Calculated properties

crystal & symmetry & functional & result \\
\hline
Ba₃SbI₃ & Pm3̄m, No. 221 & r²SCAN+rVV10 & mean electron effective mass 0.45 m_e \\
silver bismuth sulphide & R3̄m, No. 166 & a calculation of effective masses (r²SCAN on HSE06's structure, without spin-orbit coupling) & mean hole mass 0.35 mₑ; density-of-states mass of the electrons 0.464 mₑ; electron mass in the lightest direction 0.19 mₑ; electron mass in the heaviest direction 3.08 mₑ; electrons' distance to the next band at their edge 1.94 eV; density-of-states mass of the holes 1.862 mₑ \\